Simulation summary

crystal & space group & case & method & remark & result & expt. \\
\hline
KFeHf2O6 & Amm2 & - & r²SCAN+rVV10 & not the ground state & net spin moment 0.50 μ_B/atom & - \\
Pb₂LaNbO₆ & #25 & - & DFT-PBE & - & atomic volume 18.3 Å³/atom & - \\
SrMgF4 & Cmc21 & - & DFT-PBE & doubtful & mh* (harmonic average over directions) 7.090 m₀ & - \\
ordered FeS₀.₂₅Te₀.₇₅ & #107 & at 3 GPa & PBE+D3(BJ) & - & electronic density of states near the Fermi level (within about 0.2 eV) 0.674 states/eV per atom; spin polarization near EF 9.57 %; maximum spin magnetic moment on a single atom 1.832 μB & - \\
PtPdSi2 & Pmn21 & -3% uniaxial strain along [100] & DFT-PBE & - & atomic volume 15.1 Å³/atom & - \\
ordered Ba₀.₅Ca₀.₅MnO₃ & #123 & - & PET-OMat-S (machine-learned potential) & not the ground state & atomic volume 11.9 Å³/atom & - \\
rock salt caesium bromide & - & - & DFT-PBE & - & Voigt–Reuss–Hill shear modulus 5.14 GPa; Hill Young's modulus EH 13.23 GPa; energy relative to the CsCl-type phase -39.90 meV atom⁻¹; Poisson's ratio from the Hill-averaged bulk and shear moduli 0.287; longitudinal acoustic velocity (polycrystalline average) 2.216 km s⁻¹ & CsBr (CsCl structure, Pm-3m): Poisson's ratio 0.266 (polycrystal, 298 K, Voigt-Reuss-Hill average of single-crystal constants, from single-crystal elastic constants); CsBr (CsCl type, Pm-3m): longitudinal speed of sound 2.478 km/s (single crystal, 298 K, Hill average of single-crystal constants, ultrasonic pulse); CsBr (cubic, Pm-3m): shear modulus 8.8 GPa (293 K, polycrystal average from single-crystal data), Young's modulus 23 GPa (polycrystal, 293 K) \\
Sr₂TiSnO₆ & #225 & - & DFT-PBEsol & doubtful & mh* (harmonic average over directions) 1.095 m₀ & - \\
R8 Si & R-3 & -1% biaxial strain in the (0001) plane & DFT-PBEsol & - & lowest zone-centre optic mode frequency (negative when imaginary) 109.5 cm^-1 & - \\
PtCo₂NiB₄ & #6 & -1% biaxial strain in the (100) plane & PET-OMat-S (machine-learned potential) & - & atomic volume 8.5 Å³/atom & - \\
VC & P-6m2 & +2% biaxial strain in the (0001) plane & MACE-MPA-0 (machine-learned potential) & without LO-TO splitting & maximum zone-center phonon frequency (no LO-TO splitting) 491 cm^-1 & - \\
InFeO3 & P63/mmc & - & SCAN & - & net spin moment 0.96 μ_B/atom & - \\